First-principles data

Compound & System & Theory & Remark & Result \\
\hline
monoclinic ZrO$_{2}$ with a (210) twin boundary & - & HSE & not checked against measurements; the cut leaves faces that lie above the crystal's plain ones & work of separation 1.77 J m⁻² \\
amorphous In-Ga mixed oxide with a molar In-to-Ga ratio of 1:2 & O atom (neighbours Ga at 1.82 Å (which has 4 O), Ga at 1.87 Å (5 O), Ga at 2.10 Å (5 O); 2.42 Å from the defect) at an O vacancy holding one H (charge -1; as H on metal; the missing O was bonded to 4 Ga; nearest metals Ga at 1.7 Å, Ga at 2.0 Å, Ga at 2.2 Å, Ga at 2.2 Å and Ga at 3.3 Å) & HSE06 on r2SCAN geometries & such values missed their lab check; a learned potential made the glass; it may ionize in a larger cell; metals trap two of the electrons, and in HSE06 such forms are almost never as stable as charge +1 & C_Q (e²qQ/h) of ¹⁷O 6.45 MHz; EFG asymmetry parameter η 0.23 \\
substitutional Mg at a top-layer Si site of the Si-terminated tetragonal MoSi$_{2}$(112) surface & - & RPBE on rescaled rev-vdW-DF2 geometries & the same calculation in rev-vdW-DF2 missed its lab check on pure metals & substitutional formation energy E$_{form}$ (Mg supplied by solid magnesium, Si removed to solid silicon) -0.21 eV; segregation energy E$_{seg}$ with respect to the same type of site at a depth of 4.4 Å (negative if this site is favoured) -1.68 eV \\
AlF on Mo(321) & simulation cell of 1.11 nm² in the surface plane & rev-vdW-DF2 & - & WF at 0.9 per nm² 4.98 eV; average QTAIM (Bader) charge per adsorbate at 0.9 nm⁻² 0.30 e; WF at 5.4 per nm² 4.92 eV; average QTAIM (Bader) charge per adsorbate at 5.4 nm⁻² 0.28 e; WF at 10.8 per nm² 5.21 eV; average QTAIM (Bader) charge per adsorbate at 10.8 nm⁻² 0.31 e \\
monoclinic HfO$_{2}$ & $\mathrm{B_{i}}$ center, charge +2, spin 1/2, about C1 symmetry, nucleus: O with 4 Hf at 2.11 to 2.26 Å, 3.01 Å from the atom with the most spin & r2SCAN on HSE06 geometries & this charge is never the stable one & ¹⁷O quadrupole coupling constant 0.51 MHz; ∫(ρ↑ − ρ↓) dV over the atom's Voronoi cell 0.053 electrons \\
perovskite SrTiO$_{3}$ with 1 Al substituting for Ti and 1 H interstitial per 4 formula units & most stable configuration found, fully relaxed, P1 symmetry, pseudocubic a ≤ b ≤ c, clamped single-domain values at 0 K & GGA-PBEsol & the same calculation in r2SCAN+rVV10 missed its lab check; seems to include a switch that may be irreversible; the cell is polar, so this may be a frozen ferroelectric's response; omits the quantum motion that keeps real SrTiO3 non-polar & b-axis relative permittivity between −1 and +1 MV/cm 139; electric-field-induced polarisation at 1 MV/cm along the stiffer of +b and −b 7.05 μC/cm2; stored energy density at 1 MV/cm along the b axis for the stiffer field polarity 2.92 J/cm³; b-axis polarisation at 1 MV/cm relative to zero field (softer sense) 17.40 μC/cm2; W$_{st}$ (1 MV/cm, E ∥ b, softer sense) 3.66 J/cm³ \\
stack of two antiparallel SnS$_{2}$ monolayers slipping from the AbC AcB to the AbC BaC stacking sequence & anion sites in capitals, lowest plane first, at a biaxial strain of -4% & optB86b-vdW & not checked against measurements; sensitive to the choice of valence shells & binding energy between the layers 20.47 meV Å⁻²; sliding barrier ΔE 14.31 meV per unit cell; barrier height per unit area along the sliding path 1.332 meV Å⁻²; peak shear stress between the layers 331 MPa \\
CNC(CH₃)NC(a) → CNC(CH₂)NC(a) + H(a) on the Ru(0001) facet & - & RPBE//rev-vdW-DF2 & not checked against measurements & energy change of the surface reaction, each species adsorbed on its own 0.69 eV \\